| Formula | Symmetry | Theory | Result |
|---|---|---|---|
| CaNiSi₃ | I4mm, no. 107 | r²SCAN | density 3.82 g/cm³; signed distance to the hull of all other phases (positive above) 13 meV/atom; cohesive energy 4.64 eV per atom; density of states at the Fermi level 0.27 per eV per atom |
| K₆CdTe₄ | P6₃mc, no. 186 | r²SCAN+rVV10 | density 3.29 g/cm³; signed distance to the hull of all other phases (positive above) -29 meV/atom; cohesive energy 2.69 eV per atom |
| Ag2HgSiSe4 | I-42m | r²SCAN | density 6.11 g/cm³; signed distance to the hull of all other phases (positive above) 15 meV/atom; cohesive energy 2.94 eV per atom |
| SrIn2O4 | Pnma | r²SCAN+rVV10 | density 6.88 g/cm³; signed distance to the hull of all other phases (positive above) -80 meV/atom; cohesive energy 4.98 eV per atom |
| LiPtPb₄ | I4/mcm, no. 140 | r²SCAN | density 11.46 g/cm³; signed distance to the hull of all other phases (positive above) 20 meV/atom; cohesive energy 3.32 eV per atom; density of states at the Fermi level 0.38 per eV per atom |
| Zr₄AlC₃ | P6₃/mmc, no. 194 | r²SCAN | density 5.81 g/cm³; signed distance to the hull of all other phases (positive above) 16 meV/atom; cohesive energy 7.04 eV per atom; density of states at the Fermi level 0.18 per eV per atom |
| ordered ZnSe₀.₈S₀.₂ | R3m, no. 160 | optB86b-vdW | density 5.01 g/cm³; signed distance to the hull of all other phases (positive above) 8 meV/atom |
| Y2Os5P2 | P4/mmm | PBEsol | density 13.86 g/cm³; signed distance to the hull of all other phases (positive above) 478 meV/atom; density of states at the Fermi level 1.11 per eV per atom |
| ordered AgIn₀.₅Ga₀.₅S₂ | I4̄, no. 82 | r²SCAN | density 4.76 g/cm³; signed distance to the hull of all other phases (positive above) 0 meV/atom; cohesive energy 3.44 eV per atom |
| TiTa | P2₁/m, no. 11 | r²SCAN | density 10.78 g/cm³; signed distance to the hull of all other phases (positive above) 57 meV/atom; cohesive energy 6.27 eV per atom; density of states at the Fermi level 1.10 per eV per atom |
| Mo₃Si₄ | I4̄3d, no. 220 | r²SCAN | density 6.54 g/cm³; signed distance to the hull of all other phases (positive above) 530 meV/atom; cohesive energy 5.00 eV per atom; density of states at the Fermi level 0.27 per eV per atom |
| TiNb2C2 | P-3m1 | r²SCAN | density 6.78 g/cm³; signed distance to the hull of all other phases (positive above) 66 meV/atom; cohesive energy 7.23 eV per atom; density of states at the Fermi level 0.64 per eV per atom |